r²SCAN predicts that ScZrPd2 (Fm-3m) has a ρ of 7.93 g cm⁻³, a formation energy ΔEcp relative to the most competing phases of 56 meV atom⁻¹, an E_coh of 5.22 eV atom⁻¹ and a Fermi-level density of states of 0.81 per eV per atom.
r²SCAN gives Cu11ZnGa4 (Cmm2) a ρ of 8.81 g cm⁻³, a formation energy ΔEcp relative to the most competing phases of 10 meV atom⁻¹, an E_coh of 3.58 eV atom⁻¹ and a Fermi-level density of states of 0.30 per eV per atom.
r²SCAN gives Cr2B3 (Cmcm) a ρ of 5.69 g cm⁻³, a formation energy ΔEcp relative to the most competing phases of 12 meV atom⁻¹, an E_coh of 5.48 eV atom⁻¹ and a Fermi-level density of states of 0.44 per eV per atom. As measured, it has a density of 5.6 g/cm³ (theoretical density).
r²SCAN predicts that CaTh3C2 (I4/mmm) has a ρ of 8.57 g cm⁻³, a formation energy ΔEcp relative to the most competing phases of 183 meV atom⁻¹, an E_coh of 5.97 eV atom⁻¹ and a Fermi-level density of states of 0.77 per eV per atom.
r²SCAN gives Sr5Ru3H16 (Imm2) a ρ of 4.29 g cm⁻³, a formation energy ΔEcp relative to the most competing phases of 53 meV atom⁻¹ and an E_coh of 3.32 eV atom⁻¹.
r²SCAN predicts that CsZnP (P-6m2) has a ρ of 4.49 g cm⁻³ and an E_coh of 2.39 eV atom⁻¹.
r²SCAN+rVV10 gives Cu4Be3Sn (P4/nmm) a ρ of 6.87 g cm⁻³, a formation energy ΔEcp relative to the most competing phases of 79 meV atom⁻¹, an E_coh of 3.96 eV atom⁻¹ and a Fermi-level density of states of 0.30 per eV per atom.
r²SCAN gives SrPtZn (Pnma) a ρ of 8.86 g cm⁻³, a formation energy ΔEcp relative to the most competing phases of 6 meV atom⁻¹, an E_coh of 3.75 eV atom⁻¹ and a Fermi-level density of states of 0.30 per eV per atom.
r²SCAN+rVV10 predicts that Fr2O (Fm-3m) has a ρ of 7.71 g cm⁻³ and a formation energy ΔEcp relative to the most competing phases of 156 meV atom⁻¹.
r²SCAN gives Sr2NiO4 (Pnma) a ρ of 4.85 g cm⁻³, a formation energy ΔEcp relative to the most competing phases of 174 meV atom⁻¹ and an E_coh of 4.87 eV atom⁻¹.
r²SCAN predicts that PdReN2 (P-6m2) has a ρ of 11.96 g cm⁻³, a formation energy ΔEcp relative to the most competing phases of -122 meV atom⁻¹, an E_coh of 5.47 eV atom⁻¹ and a Fermi-level density of states of 0.19 per eV per atom.
r²SCAN predicts that Tb2Tc3Ga (R-3m) has a ρ of 10.33 g cm⁻³, a formation energy ΔEcp relative to the most competing phases of -35 meV atom⁻¹ and a Fermi-level density of states of 0.59 per eV per atom.